Simulation summary

Crystal	Space group	System	Method	Remark	Result
a free-standing (101) film of 6 cation layers cut from polar orthorhombic (Pca21) Hf0.5Zr0.5O2	-	polar axis c, Hf and Zr in alternate planes, with 3 H2O taken up on each face and 1 × (H⁺ taken off on the positive face and H⁺ added on the negative face) per 37 Å² cell	r2SCAN+rVV10	not checked against measurements	surface energy (mean of both faces, relative to the crystal and free H2O at 0 K) -0.10 J/m2; energy relative to the bulk monoclinic (P21/c) phase and free H2O at 0 K 0.1 meV per cation; energy of the crystal that it was cut from relative to the bulk monoclinic (P21/c) phase 38.7 meV per cation; energy change from the bare film (per cell, taking up H2O, negative if favorable) -10.315 eV
ruthenium	#194	(1 1 -2 14) face, stepped surface with (0001) terraces, unreconstructed	GGA-PBEsol	not checked against measurements	surface energy 3.39 J/m2